Computed values

crystal & symmetry & system & functional & remark & result \\
\hline
Li$_{6}$Pt & C2/m, No. 12 & - & MS-PBEl & - & electronic DOS in a window of about ±0.4 eV centered on the Fermi energy 0.358 states/eV per atom \\
PdLaMg$_{2}$ & Cmcm, No. 63 & Pb$_\text{Mg}$ center, 1 of 12 replaced & optPBE-vdW & - & electronic DOS in a window of about ±0.4 eV centered on the Fermi energy 0.588 states/eV per atom \\
SnInAg & F$\bar{4}$3m, No. 216 & Ga$_\text{In}$ center, 1 of 8 replaced & TPSS & doubtful & electronic DOS in a window of about ±0.4 eV centered on the Fermi energy 0.357 states/eV per atom \\
Pt$_{7}$Co & Fm$\bar{3}$m, No. 225 & Mn$_\text{Co}$ center, 1 of 4 replaced & HSEsol & - & electronic DOS in a window of about ±0.4 eV centered on the Fermi energy 0.587 states/eV per atom; degree of spin polarisation around E$_{F}$ -25.66 %; cell spin magnetic moment 23.15 μ_B; largest local spin magnetic moment μ$_{spin}$ 4.381 μ_B \\
Cu$_{3}$FeO$_{6}$ & Cmmm, No. 65 & - & BEEF-vdW & not the ground state & electronic DOS in a window of about ±0.4 eV centered on the Fermi energy 0.567 states/eV per atom; degree of spin polarisation around E$_{F}$ 8.01 %; largest local spin magnetic moment μ$_{spin}$ 3.019 μ_B \\
MoTaSe$_{3}$Te & Pmm2, No. 25 & neutral V$_\text{Te}$ center, 24-atom simulation cell & optB86b-vdW & doubtful: the cells may differ in a second way, such as a distortion that only some of them made, so their differences needn't come from the stated change & electronic DOS in a window of about ±0.4 eV centered on the Fermi energy 0.513 states/eV per atom \\
Ag$_{3}$Te$_{2}$ & P2, No. 3 & Li$_\text{Ag}$ center (10-fold site), 1 of 18 replaced & r²SCAN+rVV10 & - & electronic DOS in a window of about ±0.4 eV centered on the Fermi energy 0.470 states/eV per atom \\
TaHfGe & I4/mmm, No. 139 & - & HSE06 hybrid DFT & - & electronic DOS in a window of about ±0.4 eV centered on the Fermi energy 0.339 states/eV per atom \\
L12 FeNi$_{3}$ & Pm$\bar{3}$m, No. 221 & Hf$_\text{Fe}$ center, 1 of 8 replaced & DFT-LDA & - & electronic DOS in a window of about ±0.4 eV centered on the Fermi energy 0.988 states/eV per atom; degree of spin polarisation around E$_{F}$ -48.86 %; cell spin magnetic moment 32.19 μ_B; largest local spin magnetic moment μ$_{spin}$ 2.813 μ_B \\
Ti5Hf2C2N5 & C2/m & - & TM & - & electronic DOS in a window of about ±0.4 eV centered on the Fermi energy 0.330 states/eV per atom \\
LaZn5Ga7 & C2 & neutral Zn vacancy (next to 7 Ga and 3 Zn), 26-atom cell & r2SCAN meta-GGA & - & electronic DOS in a window of about ±0.4 eV centered on the Fermi energy 0.327 states/eV per atom \\
Rh$_{3}$Ir$_{5}$ & Cmmm, No. 65 & neutral V$_\text{Rh}$ center (next to 8 Ir and 4 Rh), 32-atom simulation cell & v2-sregTM & - & electronic DOS in a window of about ±0.4 eV centered on the Fermi energy 1.089 states/eV per atom \\
Ag3BiSe4 & P-43m & - & HSE06 hybrid DFT & - & electronic DOS in a window of about ±0.4 eV centered on the Fermi energy 0.376 states/eV per atom \\
Ta2NbW5 & Pmm2 & - & HSE03 & - & electronic DOS in a window of about ±0.4 eV centered on the Fermi energy 0.677 states/eV per atom \\
VB3 & R-3m & neutral B vacancy (4-fold site), 32-atom cell & HSE06 hybrid DFT & - & electronic DOS in a window of about ±0.4 eV centered on the Fermi energy 0.222 states/eV per atom \\
NbZr$_{3}$C$_{2}$N$_{2}$ & P$\bar{6}$m2, No. 187 & - & DFT (PBEsol) & - & electronic DOS in a window of about ±0.4 eV centered on the Fermi energy 0.308 states/eV per atom \\
Co2FeAl & Fm-3m & Zn substituting for Fe, 1 in 8 & HSE06 hybrid DFT & - & electronic DOS in a window of about ±0.4 eV centered on the Fermi energy 0.333 states/eV per atom; degree of spin polarisation around E$_{F}$ -17.46 %; cell spin magnetic moment 39.8 μ_B; largest local spin magnetic moment μ$_{spin}$ 3.200 μ_B \\
Sn$_{6}$GaBa$_{2}$ & Fm$\bar{3}$m, No. 225 & Si$_\text{Ga}$ center, 1 of 4 replaced & HSE06 hybrid DFT & - & electronic DOS in a window of about ±0.4 eV centered on the Fermi energy 0.438 states/eV per atom \\
Al$_{6}$NiRu$_{3}$ & Amm2, No. 38 & neutral V$_\text{Ru}$ center (next to 9 Al, 4 Ni and 1 Ru), 30-atom simulation cell & r²SCAN-L & - & electronic DOS in a window of about ±0.4 eV centered on the Fermi energy 0.299 states/eV per atom \\
MgLaRhGe2 & I-4m2 & Ba substituting for La, 1 in 5 & AM05+SOC & - & electronic DOS in a window of about ±0.4 eV centered on the Fermi energy 0.598 states/eV per atom \\
CuPdHf$_{4}$ & P4/mmm, No. 123 & neutral H$_\text{i}$ center, 54-atom simulation cell & r2SCAN meta-GGA & - & electronic DOS in a window of about ±0.4 eV centered on the Fermi energy 0.618 states/eV per atom \\
In3GaS4Te2 & Cm & N substituting for S (site 4 of 4), 1 in 12 & HSE06 hybrid DFT & - & electronic DOS in a window of about ±0.4 eV centered on the Fermi energy 0.100 states/eV per atom \\
NiLaCa$_{2}$Ba & P4/mmm, No. 123 & - & r²SCAN+SOC & - & electronic DOS in a window of about ±0.4 eV centered on the Fermi energy 0.893 states/eV per atom \\
Nb5W2Mo5 & C2/m & Ta substituting for Nb (next to 6 Mo, 6 Nb and 2 W), 1 in 15 & HSE06 hybrid DFT & - & electronic DOS in a window of about ±0.4 eV centered on the Fermi energy 0.495 states/eV per atom \\
Rh3Pt & I4/mmm & neutral O interstitial, 32-atom cell & SOGGA & - & electronic DOS in a window of about ±0.4 eV centered on the Fermi energy 1.436 states/eV per atom \\
Zn$_{6}$Cu$_{5}$Pd & C2/m, No. 12 & Au$_\text{Zn}$ center (next to 6 Cu, 2 Pd and 4 Zn), 1 of 18 replaced & OFR2 & - & electronic DOS in a window of about ±0.4 eV centered on the Fermi energy 0.277 states/eV per atom \\
ZrHfSe$_{2}$Te$_{2}$ & Pm, No. 6 & - & r²SCAN+D3(BJ) & - & electronic DOS in a window of about ±0.4 eV centered on the Fermi energy 0.147 states/eV per atom \\
YRu2GeP & I4mm & neutral Ge vacancy, 25-atom cell & MGGAC & - & electronic DOS in a window of about ±0.4 eV centered on the Fermi energy 0.539 states/eV per atom \\
V$_{3}$TiN$_{4}$ & Pm$\bar{3}$m, No. 221 & - & DFT (PBEsol) & - & electronic DOS in a window of about ±0.4 eV centered on the Fermi energy 0.742 states/eV per atom; max. Γ phonon freq. (computed cell) 597.9 cm⁻¹ \\
MoW$_{4}$Ta$_{5}$ & P4/mmm, No. 123 & Mn$_\text{Ta}$ center (site 3 of 3), 1 of 20 replaced & r2SCAN meta-GGA & - & electronic DOS in a window of about ±0.4 eV centered on the Fermi energy 0.674 states/eV per atom \\
Au$_{5}$Ni$_{13}$Li$_{2}$ & C2/m, No. 12 & intermediate defect pair & HSE12s & doubtful: the run may have ended in a false, metastable or unconverged electronic or spin state & electronic DOS in a window of about ±0.4 eV centered on the Fermi energy 0.226 states/eV per atom; degree of spin polarisation around E$_{F}$ -8.04 %; cell spin magnetic moment 12.85 μ_B; largest local spin magnetic moment μ$_{spin}$ 1.026 μ_B \\
Ga$_{4}$Pd$_{2}$PtBa & R$\bar{3}$m, No. 166 & neutral N$_\text{i}$ center, 32-atom simulation cell & r²SCAN+SOC & - & electronic DOS in a window of about ±0.4 eV centered on the Fermi energy 0.346 states/eV per atom \\